DFT results

Calculations on TaCuBa2O6 in Fm-3m (600 K) with r2SCAN yield a median free path (heat carriers) of 15 nm, a median speed (heat carriers) of 2.9 km/s and a median lifetime (heat carriers) of 4.7 ps.